Task: estimate the DFT (r2SCAN) result for tetragonal K1 O10 Sn2 Ta3 (space group P4/mmm).
Answer: electron effective mass 0.59 electron masses

Q: What does DFT (r2SCAN) give for kesterite Ag2ZnGeS4 (space group I-4)?
A: The electron effective mass is 0.20 electron masses.

Q: What does DFT (r2SCAN) give for β-tin monosulfide (space group Cmcm)?
A: The electron effective mass is 0.21 electron masses.
Experimentally, SnS (Pnma) has an electron mass of 0.45 m_e (density-of-states, approximate).

Task: estimate the DFT (r2SCAN) result for LiGaGe-type lithium zinc antimonide.
Answer: electron effective mass 0.21 electron masses

Q: What does DFT (r2SCAN) give for In2Ge2O7 (space group Fd-3m)?
A: The electron effective mass is 0.23 electron masses.

Task: estimate the DFT (r2SCAN) result for orthorhombic scandium oxychloride (ScOCl) (space group Pmmn).
Answer: electron effective mass 2.06 electron masses

Task: estimate the DFT (r2SCAN) result for CaGeN2 (space group Pna21).
Answer: electron effective mass 0.33 electron masses

Q: What does DFT (r2SCAN) give for BiI2Cl (space group C2/m)?
A: The electron effective mass is 0.39 electron masses.

Q: What does DFT (r2SCAN) give for Ag2PbGeS4 (space group Ama2)?
A: The electron effective mass is 0.59 electron masses.

Task: estimate the r2SCAN+rVV10 result for Sr2PbSe3 (space group P4/mmm).
Answer: electron effective mass 0.21 electron masses

Task: estimate the DFT (r2SCAN) result for BaSrBiTaO6 (space group Pc).
Answer: electron effective mass 0.91 electron masses

Q: What does DFT (r2SCAN) give for double perovskite bismuth iron chromium oxide?
A: The electron effective mass is 8.03 electron masses.

Task: estimate the r2SCAN+rVV10 result for cubic zinc indium sulfide.
Answer: electron effective mass 0.17 electron masses

Task: estimate the DFT (r2SCAN) result for Mg6SbAsN2 (space group P4/mmm).
Answer: electron effective mass 0.27 electron masses

Q: What does r2SCAN+rVV10 give for trigonal Hf1 S6 Sn2 (space group P3̄1m)?
A: The electron effective mass is 0.50 electron masses.

Q: What does r2SCAN+rVV10 give for rhombohedral As1 O3 Tl1 (space group R3̄)?
A: The electron effective mass is 0.88 electron masses.

Q: What does r2SCAN+D4 give for monoclinic Bi1 I2 Sb1 (space group C2/m)?
A: The electron effective mass is 0.28 electron masses.

Q: What does r2SCAN+rVV10 give for rhombohedral calcium imide (CaNH) (space group R3m)?
A: The electron effective mass is 0.48 electron masses.

Q: What does r2SCAN+rVV10 give for orthorhombic disulfur dibromide (S₂Br₂) (space group Aea2)?
A: The electron effective mass is 3.46 electron masses.

Q: What does DFT (r2SCAN) give for monoclinic Au1 Cr1 Se4 (space group P2/m)?
A: The electron effective mass is 0.63 electron masses.

Q: What does r2SCAN+rVV10 give for cubic Cs2 I6 Sb1 Tl1 (space group Fm3̄m)?
A: The electron effective mass is 0.22 electron masses.

Q: What does r2SCAN+rVV10 give for Cs2ReI6 (space group Fm-3m)?
A: The electron effective mass is 1.26 electron masses.

Task: estimate the r2SCAN+rVV10 result for tetragonal Ag2 Ge1 Se4 Zn1 (space group I4̄).
Answer: electron effective mass 0.11 electron masses

Q: What does DFT (r2SCAN) give for orthorhombic Cu1 Hf1 Na1 Se3 (space group Cmcm)?
A: The electron effective mass is 0.53 electron masses.